Simulation summary

| Compound | Symmetry | Functional | Real part of the dielectric function at 633 nm | Imaginary part of the dielectric constant at a wavelength of 633 nm |
|---|---|---|---|---|
| tetragonal Sc$_2$CoAg | P4/mmm | DFT (r2SCAN) | 0.73 | 13 |
| hexagonal ScNiPtGa | P$\bar{6}$m2 | DFT (r2SCAN) | -2.7 | 14 |
| orthorhombic NiSi$_2$ | Cmce | DFT (r2SCAN) | 6.7 | 18 |
| cubic Sr$_3$Pd$_6$In$_2$ | Im$\bar{3}$m | DFT (r2SCAN) | -5.9 | 13 |
| Ag7Au2Al2 | C2/m | DFT (r2SCAN) | -11 | 14 |
| cubic Mg$_3$Ni$_{20}$P$_6$ | Fm$\bar{3}$m | DFT (r2SCAN) | -5.4 | 15 |
| orthorhombic Pd$_5$Sn$_2$ | Ibam | DFT (r2SCAN) | -5.3 | 17 |
| monoclinic Mg$_5$Rh | C2/m | DFT (r2SCAN) | -7.8 | 19 |